compound; symmetry; method; result
tetragonal LaYAgCu; P4mm, no. 99; PET-MAD-S 1.6 (machine-learned potential); lowest zone-center optical phonon frequency (negative if imaginary) 59.86 cm⁻¹
tetragonal Zn4As2IBr; I-4, no. 82; vdW-DF-C09; calculated band gap 1.18 eV